Computed values

scheelite SrWO4 (I41/a) | DD-r2SCANH with spin-orbit coupling | excess of the least direct gap over the band gap by DD-r2SCANH: 0.00 eV
scheelite-type KTcO4 | DD-r2SCANH with spin-orbit coupling | excess of the least direct gap over the band gap by DD-r2SCANH: 0.00 eV
SnP2S6 (R3) | DD-r2SCANH with spin-orbit coupling | excess of the least direct gap over the band gap by DD-r2SCANH: 0.19 eV
Mg(ClO4)2·2H2O (C2/m) | DD-r2SCANH | excess of the least direct gap over the band gap by DD-r2SCANH: 0.02 eV
KCaCl3 (R3c) | DD-r2SCANH | excess of the least direct gap over the band gap by DD-r2SCANH: 0.00 eV
BaTe2 (I4/mcm) | DD-r2SCANH with spin-orbit coupling | excess of the least direct gap over the band gap by DD-r2SCANH: 0.80 eV
SrCe4O9 (I-4) | DD-r2SCANH with spin-orbit coupling | excess of the least direct gap over the band gap by DD-r2SCANH: 0.00 eV
corundum (Al2O3) | DD-r2SCANH | excess of the least direct gap over the band gap by DD-r2SCANH: 0.00 eV